## amorphous In-Zn oxide (In:Zn = 1:2), Zn atom (with a share of the trapped electrons; neighbours O at 1.92 and 1.98 Å; nearest metal Zn at 2.40 Å; 2.07 Å from the defect) at an O vacancy holding one H (charge -1; as H on metal; the missing O was bonded to 1 In and 3 Zn; nearest metals Zn at 1.9 Å, Zn at 2.1 Å, In at 2.3 Å, Zn at 2.4 Å and Zn at 2.8 Å)
r²SCAN ΔSCF results
remark: not checked against measurements; a learned potential made the glass; it may ionize in a larger cell; metals trap two of the electrons, and in HSE06 such forms are almost never as stable as charge +1; without the cell's charged background, about 0.2 eV higher per unit of positive charge
zinc 2p core-level binding energy minus its mean value in the film without defects: -0.05 eV

## amorphous indium gallium zinc oxide with an atomic ratio of In:Ga:Zn = 5:1:3, Zn atom (neighbours O at 1.98, 2.00, 2.06 and 2.35 Å; H at 1.68 Å; nearest metal Zn at 2.65 Å; 1.68 Å from the defect) at interstitial H (charge -1; as H on metal; nearest metals Zn at 1.7 Å, In at 1.9 Å, Zn at 2.6 Å, In at 3.2 Å and In at 3.3 Å)
LAK ΔSCF on r²SCAN geometries results
remark: not checked against measurements; a learned potential made the glass; usually not the lowest form at this charge; includes a lasting rearrangement of the glass; without the cell's charged background, about 0.2 eV higher per unit of positive charge
zinc 2p core-level binding energy minus its mean value in the film without defects: 0.16 eV

## amorphous ternary oxide containing indium and zinc in a mole ratio of 1 to 5, Zn atom (with a share of the trapped electrons; neighbours O at 1.98 and 1.99 Å; nearest metal Zn at 2.36 Å; 1.65 Å from the defect) at an O vacancy (charge 0; the missing O was bonded to 1 In and 3 Zn; nearest metals Zn at 1.6 Å, Zn at 2.1 Å, Zn at 2.3 Å, In at 2.6 Å and Zn at 3.3 Å)
HSE06 ΔSCF on r²SCAN geometries results
remark: not checked against measurements; a learned potential made the glass
zinc 2p core-level binding energy minus its mean value in the film without defects: 0.54 eV

## amorphous ternary oxide containing gallium and zinc in a mole ratio of 1 to 2, Zn atom (with a share of the trapped electrons; neighbours O at 1.94, 2.00 and 2.09 Å; nearest metal Ga at 2.40 Å; 4.02 Å from the defect) at interstitial H (charge -1; as a hydroxyl; nearest metals Zn at 2.2 Å, Zn at 2.4 Å, Zn at 2.5 Å, Zn at 2.6 Å and Zn at 2.7 Å)
LAK ΔSCF on r²SCAN geometries results
remark: not checked against measurements; a learned potential made the glass; metals trap two of the electrons, and in HSE06 such forms are almost never as stable as charge +1; includes a lasting rearrangement of the glass; without the cell's charged background, about 0.2 eV higher per unit of positive charge
zinc 2p core-level binding energy minus its mean value in the film without defects: -0.49 eV

## amorphous In-Zn oxide (In:Zn = 2:1), Zn atom (with a share of the trapped electrons; neighbours O at 1.98, 1.98 and 2.18 Å; nearest metal In at 2.58 Å; 1.77 Å from the defect) at an O vacancy (charge 0; the missing O was bonded to 3 In and 1 Zn; nearest metals Zn at 1.8 Å, In at 1.8 Å, In at 2.5 Å, In at 2.7 Å and Zn at 3.8 Å)
HSE06 ΔSCF on r²SCAN geometries results
remark: not checked against measurements; a learned potential made the glass
zinc 2p core-level binding energy minus its mean value in the film without defects: 0.05 eV

## model 2 of an amorphous SiO<sub>2</sub> film on amorphous InGaZnO<sub>4</sub>, Zn atom (bonded to 4 O at 1.86 to 2.21 Å; 2.7 Å from the defect's centre; 1.2 Å into the amorphous InGaZnO4 from the interface) at an O vacancy with added N (charge +5; 2.8 Å into the amorphous InGaZnO4 from the interface) in a stack
r²SCAN ΔSCF on HSE06 geometries results
remark: atoms' shifts narrowly missed their lab check; one small model of the interface; includes a wider rearrangement of the stack; an unsure alignment; atoms move off their sites; the defect has rebonded away from its first site
zinc 2p binding energy minus its average over the interior of the amorphous InGaZnO<sub>4</sub> lacking the defect: 1.77 eV

## amorphous ternary oxide containing indium and zinc in a mole ratio of 1 to 1, Zn atom (neighbours O at 1.85, 1.86, 2.13 and 2.15 Å; nearest metal Zn at 2.77 Å; 2.11 Å from the defect) at an O vacancy (charge +2; the missing O was bonded to 1 In and 2 Zn; nearest metals Zn at 2.0 Å, Zn at 2.1 Å, In at 2.2 Å, Zn at 3.4 Å and Zn at 3.6 Å)
HSE06 ΔSCF on r²SCAN geometries results
remark: not checked against measurements; a learned potential made the glass; without the cell's charged background, about 0.2 eV higher per unit of positive charge
zinc 2p core-level binding energy minus its mean value in the film without defects: 0.27 eV

## cubic ZnS, sulfur divacancy (V<sub>S</sub>–V<sub>S</sub>), charge -2, atom: Zn with 2 S at 2.41 to 2.52 Å and 2 Zn at 2.56 to 2.58 Å, 2.2 Å from the defect
r²SCAN ΔSCF results
remark: such values missed their lab check, which had only other elements
Zn 2p core-level binding energy shift from the defect-free crystal: -1.06 eV
Zn 2p BE shift due to initial-state effects, relative to the perfect lattice: -0.70 eV
final-state term of the Zn 2p CLS (referenced to the defect-free bulk): -0.36 eV